First-principles data

Al2SiO5 in Cmcm, #63 by PBEsol (remark: doubtful: it includes the strain energy of another functional's geometry) => energy relative to the P-1 structure 74.91 meV/atom